DFT results

Q: What does HSE06-D3//r²SCAN+rVV10 give for Si2Cl6 adsorbed on bare α-quartz SiO2(0001), closed by siloxane bridges (coverage 0.70 per nm², intact) (remark: not checked against measurements)?
A: The adsorption energy, negative when adsorption is favourable is -0.62 eV.

Task: estimate the DFT-r2SCAN result for an O atom (of a hydroxyl; neighbours Ga at 2.15 Å (which has 3 O), In at 2.30 Å (5 O), In at 2.40 Å (6 O); H at 0.973 Å; 0.97 Å from the defect) at interstitial H (charge -1; as a hydroxyl; nearest metals In at 2.5 Å, Ga at 2.6 Å, Ga at 2.7 Å, In at 2.8 Å and Ga at 2.9 Å) in amorphous InGaZnO4 (a-InGaZnO4) (remark: not checked against measurements; a learned potential made the glass; metals trap two of the electrons, and in HSE06 such forms are almost never as stable as charge +1; without the cell's charged background, about 0.2 eV higher per unit of positive charge; with the core hole its sign may differ).
Answer: initial-state O 1s core-level shift (CLS) from the mean O binding energy in the defect-free film 1.20 eV and O 1s binding energy shift without final-state effects, relative to the same atom in the absence of the defect 1.30 eV

Q: What does RPBE give for Sb_4 on clean Ti-terminated TiN(111) (most stable configuration found, no reaction with the surface) (remark: the same calculation in r2SCAN+rVV10 missed its lab check; the program warned about an electronic state; the slab's magnetism may be an artefact)?
A: The cluster binding energy per atom vs. separated adatoms on the surface (positive = bound) is 0.03 eV and the reaction energy for cluster(N) → cluster(N−1) + isolated adatom, all adsorbed is 0.05 eV.

Task: estimate the PBEsol ΔSCF on r²SCAN+rVV10 geometries result for an O atom (in CH3O; bonded to C, and to Hf of the surface; accepting an H bond from O) of reacted MeOH (split into CH3O (on Hf) and H (on O)) on clean m-HfO2(001) (0.95 nm⁻² coverage) (remark: not checked against measurements; the surface is metastable, as it has a lower form; other products may be lower).
Answer: O 1s core-level shift relative to O bonded to H and C in gas-phase methanol -2.07 eV

Task: estimate the DFT-r2SCAN result for a Zn atom (neighbours O at 1.92, 1.94, 2.06 and 2.09 Å; H at 1.94 Å; nearest metal Zn at 2.71 Å; 1.94 Å from the defect) at interstitial H (charge 0; as H on metal; nearest metals Zn at 1.8 Å, Zn at 1.8 Å, Zn at 1.9 Å, Zn at 2.8 Å and In at 3.2 Å) in amorphous In-Zn-O with In:Zn = 1:2 (remark: a learned potential made the glass; the isotropic part lacks core polarization; this form is never the stable one in HSE06).
Answer: ⁶⁷Zn Fermi contact coupling constant -17.2 MHz, ⁶⁷Zn hyperfine tensor eigenvalue closest to zero -10.6 MHz, principal value of A(⁶⁷Zn) with the second-largest magnitude -19.2 MHz and principal ⁶⁷Zn hyperfine coupling constant of largest magnitude -21.7 MHz

Q: What does rev-vdW-DF2 give for crystalline ZrCl4 (chain-like P2/c structure with a 2-formula-unit primitive cell) (remark: this method missed its lab check on differences between like compounds; melting and decomposition are ignored; this functional's sublimation energies depend on the pseudopotentials)?
A: The log10(p_vap/Pa) at 25 °C is -2.1, the log10(p_vap/Pa) at 75 °C is 0.3, the log10(p_vap/Pa) at 125 °C is 2.1, the log10(p_vap/Pa) at 175 °C is 3.5 and the sublimation temperature at 1 Torr vapor pressure is 398 K.

Q: What does r²SCAN with HSE06 band edges give for an As_Si center in ordered Ge0.25Si0.75 [P-4m2] (ordered alloy, Wyckoff position 2g with 2 Si and 2 Ge neighbors at an average distance of 2.38 Å, most favorable growth conditions for this defect, Δμ_As = -0.24 eV, Δμ_Si = 0 eV) (remark: not checked against measurements)?
A: The charge-state +1 formation energy (E_F at the VB maximum) is -0.09 eV and the formation energy for E_F in the middle of the band gap is 0.37 eV.

Q: What does r²SCAN+rVV10 give for the reaction SiMe3(NMe2) → SiMe3* + NMe2* (dissociative adsorption) on Mo(110), with half a layer of O in threefold hollows (2×1) (1.12 nm² cell)?
A: The Bader charge of reacting Si (TS) is 2.96 e and the Bader charge of reacting N (TS) is -1.23 e.

Q: What does r²SCAN ΔSCF give for a C_Ge-N_Ge pair in α-germanium (at the measured lattice, charge -3, atom: N with 1 C at 1.24 Å and 1 Ge at 1.87 Å, part of the defect) (remark: such values missed their lab check; one k-point can split like atoms by about 0.3 eV)?
A: The N 1s XPS chemical shift vs. N on the Ge site (q = -1) is 0.18 eV, the initial-state term of ΔE_B(N 1s) (reference: N on the Ge site, defect charge -1) is -0.30 eV and the final-state contribution to the N 1s core-level shift relative to N on the Ge site in charge state -1 is 0.48 eV.

Task: estimate the DFT-r2SCAN result for an In atom (bonded to 5 O; 3.37 Å from the defect) at interstitial H (charge -1; as a hydroxyl; nearest metals Ga at 2.4 Å, In at 2.5 Å, Ga at 3.0 Å, In at 3.3 Å and Ga at 3.3 Å) in amorphous mixed oxide of indium, gallium and zinc in the atomic proportions 1:2:1 (remark: such values missed their lab check, which had only other elements; a learned potential made the glass; metals trap two of the electrons, and in HSE06 such forms are almost never as stable as charge +1; includes a lasting rearrangement of the glass).
Answer: quadrupole coupling constant C_Q of ¹¹⁵In -162 MHz and asymmetry parameter of the nuclear quadrupole interaction 0.79

Task: estimate the r²SCAN-D4//ωB97X-D3(BJ) result for the gas-phase dissociation BMe2(CH2tBu) → BMe(CH2tBu) + CH3 (remark: not checked against measurements).
Answer: bond dissociation energy at 0 K 3.94 eV

Task: estimate the DLPNO-CCSD(T)/CBS//B3LYP-D4 plus ωB97M-V/SMD solvation result for the Si-O bond-breaking step in wet etching of SiO2 (modeled by the Si(OH)3-OSiH3 cluster) by liquid water (3 additional explicit water molecules, pure water, associative mechanism) (remark: this method missed its lab check; the change with temperature is unreliable).
Answer: decadic logarithm of the Eyring–Polanyi rate per bond in s⁻¹ at 80 °C in neat water -2.9 and decadic logarithm of the Eyring–Polanyi rate per bond in s⁻¹ at 160 °C in neat water -1.9

Q: What does DFT-r2SCAN give for a Zn atom (bonded to 4 O; 3.10 Å from the defect) at interstitial H (charge -1; as a hydroxyl; nearest metals Zn at 2.4 Å, In at 2.5 Å, In at 2.6 Å, In at 2.9 Å and In at 3.1 Å) in amorphous In-Ga-Zn oxide (In:Ga:Zn = 5:1:3) (remark: such values missed their lab check; a learned potential made the glass; it may ionize in a larger cell; metals trap two of the electrons, and in HSE06 such forms are almost never as stable as charge +1; includes a lasting rearrangement of the glass)?
A: The ⁶⁷Zn quadrupole coupling C_Q (eQV_zz/h) is -21.1 MHz and the asymmetry parameter of the nuclear quadrupole interaction is 0.36.

Task: estimate the ωB97X-D3(BJ) result for gaseous Mg(NH2)(OtBu) (name: amido(tert-butoxo)magnesium).
Answer: zero-point vibrational energy (ZPVE) 4.079 eV

Task: estimate the r²SCAN+rVV10 + spin-orbit coupling result for molybdenum on the boron site in freestanding monolayer h-BN (remark: the conduction band edge is a weakly bound state; such values missed their lab check).
Answer: trap depth E_c − E_t (1+/0) 4.80 eV

Task: estimate the PBEsol on r²SCAN geometries result for Hf on Rh's site at the intrinsic stacking fault on (111) in Rh [Fm-3m] (remark: not checked against measurements).
Answer: ΔE_seg (site adjacent to the fault plane, nearest position, negative = segregation favored) -0.195 eV

Task: estimate the DFT-HSE06 result for an O vacancy near the interface of SiO2 on the (0001) and (000-1) faces of 4H-SiC (3.8 Å deep in a-SiO2 on C-face 4H-SiC (000-1), interface 2, 2 Si neighbours) (remark: one site in one model; this method missed its lab check).
Answer: isotropic 29Si hyperfine splitting constant of the atom bearing the most spin density, in the +1 charge state -1201.7 MHz

Q: What does ωB97X-D3(BJ) give for the protonolysis channel of the gas-phase AlCl3 + HN(CH3)2 reaction leading to Al(N(CH3)2)Cl2 + HCl?
A: The Al-N bond length in the first product (bond formed by the reaction) is 1.75 Å, the Al–N Mayer bond order in the first product (new bond) is 1.25, the Al Hirshfeld charge (first product) is 0.55 e, the distance between the newly bonded H and Cl atoms in the second product is 1.28 Å and the Mayer bond order of the new H-Cl bond in the second product is 0.99.

Q: What does rev-vdW-DF2//r²SCAN+rVV10 give for tetrakis(dimethylamido)hafnium adsorbed on a full inhibitor layer of acetylacetone (enol) (bound by Hacac → C5H7O2* + ½ H2; 2.7 per nm²) on clean tungsten (110) surface (1.48 nm² of surface per supercell) (remark: not checked against measurements)?
A: The adsorption energy for molecular (undissociated) adsorption, negative if favorable is -0.64 eV.

Task: estimate the r²SCAN + spin-orbit coupling + Boltzmann transport with a constant mean free path result for La10O3Si8 [P6/mmm] (at the r2SCAN equilibrium geometry) (remark: the same calculation in r2SCAN missed its lab check).
Answer: 295 K Hall concentration (unsigned, from the mean Hall coefficient) 5.64 ×10²² cm⁻³ and carrier Hall mobility normalised to a mean free path of 1 nm at 295 K 0.298 cm²/(V s)

Q: What does HISS give for a threefold-coordinated Si atom (Si_3≡Si•) near the interface of HfO2/SiO2 on Si(001) (0.6 Å into the Si from interface 4, the lower (001) face of Si against SiO2, total charge 0, reaction: Si-H + H2O → Si-OH + H2) (remark: one path at one site in one model; an end point may not be fully relaxed; the products have a lower arrangement; not checked against measurements)?
A: The FS energy vs. lone neutral passivated center and H2O(g) is 0.29 eV.

Task: estimate the scalar-relativistic LDA result for an isolated pair of neutral Xe and La atoms (lowest electronic state found, relative to the separate atoms) (remark: not checked against measurements).
Answer: interaction energy at a separation of 1.4 Å 86.28 eV, interaction energy at a separation of 1.5 Å 62.50 eV, interaction energy at a separation of 1.6 Å 44.73 eV, interaction energy at a separation of 1.8 Å 22.28 eV, interaction energy at a separation of 2 Å 10.95 eV and interaction energy at a separation of 2.2 Å 5.248 eV

Q: What does PBE0-D3(BJ)/SMD//B3LYP-D4 give for the bond-breaking attack of water aided by ethylenediamine on the Si–Si bond of the Si model cluster SiH2(SiH3)-SiH3 in aqueous solution (plus 3 explicit H2O, etchant conc. 1 M, proceeding associatively) (remark: this method missed its lab check; the change with temperature is unreliable)?
A: The per-bond log10 TST rate (rate in s⁻¹) for 1 M etchant at T = 80 °C is 0.8.

Task: estimate the HSE06+D3(BJ)//r²SCAN+rVV10 result for a single Ir adatom on 4H-SiC(0001), with one H on each top Si atom (including any reaction with the surface) (remark: the same calculation in r2SCAN+rVV10 missed its lab check; it reacts with the surface, and a lower structure may well be missing).
Answer: E_b = E_slab + E_atom − E_slab+atom 4.60 eV

Q: What does transition-state theory on rev-vdW-DF2//r²SCAN+rVV10 give for the reaction SiH2Cl* + H* → SiH2* + HCl(g) (elimination from an adsorbed fragment; the group's Cl leaves with the other site's H, and its Si atom bonds to that site) at neighbouring atoms of two dimers in one row (Si-SiH2Cl and Si-H) on otherwise H-terminated Si(001)-(2×1) (slab model with a 2.36 nm² lateral cell) (remark: not checked against measurements)?
A: The log10 k_IS→TS (k in s⁻¹, IS = start of the path) at 400 °C is -6.1, the log10 k_IS→TS (k in s⁻¹, IS = start of the path) at 600 °C is -1.6, the log10 k_IS→TS (k in s⁻¹, IS = start of the path) at 800 °C is 1.2 and the log10 k_IS→TS (k in s⁻¹, IS = start of the path) at 1000 °C is 3.1.

Task: estimate the harmonic transition-state theory on r²SCAN+rVV10//rev-vdW-DF2 result for the reaction Ni(EtCp)2* → Ni(EtCp)* + (EtCp)* on Si-terminated NiSi2(111) (remark: the same calculation in rev-vdW-DF2 missed its lab check on barriers; the path may rise further; only an estimate, as no saddle converged).
Answer: log10 of the forward rate coefficient in s⁻¹ at 200 °C 5.2, log10 of the forward rate coefficient in s⁻¹ at 300 °C 6.7, log10 of the forward rate coefficient in s⁻¹ at 400 °C 7.7, base-10 logarithm of the per-site reverse rate constant in s⁻¹ at 300 °C and unit coverages -10.1 and log10 of the reactive sticking probability at 300 °C -1.3

Task: estimate the ωB97M-V//PBE0-D3(BJ) result for the gas-phase reaction AuMe(PF3) → AuMe + PF3 (remark: this method missed its lab check).
Answer: bond strength as the dissociation enthalpy at T = 298 K 139.3 kJ mol⁻¹, reaction Gibbs energy, Δ_rG, at T = 298 K and p = 1 bar 94 kJ mol⁻¹, reaction Gibbs energy, Δ_rG, at T = 500 K and p = 1 bar 62 kJ mol⁻¹ and reaction Gibbs energy, Δ_rG, at T = 700 K and p = 1 bar 30 kJ mol⁻¹

Task: estimate the DFT-r2SCAN result for a Bi_Si center in α-trisilicon tetranitride (substitutional on Wyckoff letter c (multiplicity 6), nitrogen coordination number 4, mean neighbour distance 1.74 Å).
Answer: nearest-neighbour distance d_NN of Bi (neighbour: N), charge 0 2.21 Å, distance of the Bi atom from the lattice site, charge 0 1.88 Å, nearest-neighbour distance d_NN of Bi (neighbour: N), charge -1 2.17 Å, distance of the Bi atom from the lattice site, charge -1 1.85 Å, nearest-neighbour distance d_NN of Bi (neighbour: N), charge -3 2.24 Å and distance of the Bi atom from the lattice site, charge -3 1.96 Å

Task: estimate the r²SCAN + Boltzmann transport with a constant mean free path result for Zr3Cu4Si2 [P-62m] (r2SCAN structure) (remark: this method missed its lab check; a component's sign depends on the scattering that is assumed).
Answer: low-field ordinary Hall constant at 295 K for a field applied along the a direction (positive if hole-like) -9.25 ×10⁻¹⁰ m³/C, ordinary weak-field Hall coefficient at 295 K with the field along the c axis (negative for electron-like carriers) -2.77 ×10⁻¹⁰ m³/C and direction-averaged initial slope dρ_H/dB of the ordinary Hall resistivity at 295 K (negative if electron-like) -7.09 ×10⁻¹⁰ m³/C

Q: What does ωB97X-D3(BJ) give for the product complex (PC) for the ligand exchange Al(CH3)2Cl(g) + BH3(g) → AlH(CH3)Cl(g) + BH2CH3(g) (spin-zero state)?
A: The Al–C separation for the bond that undergoes scission in the reaction is 3.37 Å, the aluminum-carbon bond order from Mayer analysis for the bond that the reaction breaks is 0.00, the B–H separation for the bond that undergoes scission in the reaction is 1.30 Å, the boron-hydrogen bond order from Mayer analysis for the bond that the reaction breaks is 0.50, the Al–H separation for the bond created by the reaction is 1.73 Å and the Mayer bond order (MBO) of the Al–H bond created during the reaction is 0.45.

Q: What does DFT-PBEsol give for Ag2Sr [Imma] (crystal structure from r²SCAN, cell edges a, b, c in order of increasing length)?
A: The (ρ₀λ)_a, constant mean free path is 15.5 ×10⁻¹⁶ Ω m², the ρ₀λ product along b (constant mean free path approximation) is 22.5 ×10⁻¹⁶ Ω m², the ρ₀λ product along c (constant mean free path approximation) is 18.0 ×10⁻¹⁶ Ω m² and the resistivity times electron mean free path (same λ for all states, from the directional mean of the conductivity) is 18.2 ×10⁻¹⁶ Ω m².

Task: estimate the transition-state theory on rev-vdW-DF2//r²SCAN+rVV10 result for the reaction C5H7O2* + NH3 → Hacac + NH2* at a full inhibitor layer of acetylacetone (enol) (bound by Hacac → C5H7O2* + ½ H2; 2.7 per nm²) on bare Cu(111) (1.48 nm² cell, gas at 10 Pa) (remark: r2SCAN+rVV10 missed its lab check on layers' densities and losses; other bonds change too).
Answer: log10 of the back-reaction rate constant in s⁻¹ at 250 °C 11.8 and log10 of the fraction of impinging molecules that react at 250 °C -6.4